Simulation summary

Calculations on the band of the rock of CH2 bonded to C and O (mixed with the bend of OH bonded to C and Hf; skeletal bend at OH bonded to C and Hf; the 3rd highest in wavenumber of 3 such; one mode per cell) at the reacting site after the step O-HfCl3* + glycol → O-HfCl2(OCH2CH2OH)* + HCl (earlier: HfCl4 binds at O-H and loses Cl as HCl) on α-cristobalite SiO$_{2}$(101) with a single-silanol density of 4.9 nm⁻² (simulation cell of 1.6 nm²) with r²SCAN+rVV10 (remark: not checked against measurements; the product may have lower forms) yield an IR intensity per cell with the field normal to the surface of 1.2 km/mol.